harmonic transition-state theory on RPBE//rev-vdW-DF2 gives the conversion of adsorbed Rh(acac)3 into adsorbed Rh(CH3C(O)CHC(CH2)O)(acac)2 plus adsorbed H on Rh(111) covered beforehand with 15.9 Zn per nm² (1.57 nm² cell, acac: acetylacetonate) (remark: may be too fast, as any rise to the separated fragments isn't counted) a log10 of the reactive sticking probability at 300 °C of -36.6.